DFT results

Formula; Space group; System; Theory; Strain perpendicular to the (11-20) plane [%]
ordered MnSe0.5Te0.5; P-6m2, no. 187; (11-20) biaxial strain, ε = +1%; PBE; -0.876
HfSiC2; P3m1, no. 156; (11-20) biaxial strain, ε = -0.5%; PBE; 0.351
Tl8C4Te2SeS; R3m, no. 160; (11-20) biaxial strain, ε = +2%; PBEsol; -1.458
α-NiS; -; (11-20) biaxial strain, ε = +2.4%; PBEsol; -3.057
Al3AsSb2; P3m1, no. 156; (11-20) biaxial strain, ε = -1.5%; PBE; 0.967
KLaNBr; R3m; +0.8% biaxial strain in the (11-20) plane; PBEsol; -0.594
Ag-Pd compound AgPd; P3m1, no. 156; (11-20) biaxial strain, ε = -2.4%; PBE; 3.158
Co-Pd-Ni compound CoPdNi; P3m1, no. 156; (11-20) biaxial strain, ε = -3%; PBEsol; 3.016
cadmium mercury zinc selenide CdHgZn2Se4; P3m1, no. 156; (11-20) biaxial strain, ε = -1%; PBE; 0.997
chromium nitride CrN; P-6m2, no. 187; (11-20) biaxial strain, ε = -2.4%; PBE; 1.327
Mg-Al-Sn compound Mg6AlSn; P-6m2, no. 187; (11-20) biaxial strain, ε = +0.75%; PBE; -0.556
InGa2AlSb4; R3m; +2% biaxial strain in the (11-20) plane; PBE; -1.123
GaAl2AsSb2; P3m1, no. 156; (11-20) biaxial strain, ε = -2%; PBE; 1.284
gallium nitride GaN; -; (11-20) biaxial strain, ε = +2.4%; PBEsol; -1.355
silver yttrium oxide AgYO2; P6_3/mmc, no. 194; (11-20) biaxial strain, ε = -1.5%; PBEsol; 1.304
ordered In0.5Al0.5N; P3m1, no. 156; (11-20) biaxial strain, ε = +2%; PBEsol; -1.408